How well do first-principles methods describe kumtyubeite (Ca5Si2O8F2)?

### Density
| source | value | notes |
|---|---|---|
| DFT (r2SCAN) | 2.92 g/cm³ | calculated |
| lab | 2.92 g/cm³ | reinhardbraunsite (humite group), P2_1/b, synthetic F end member |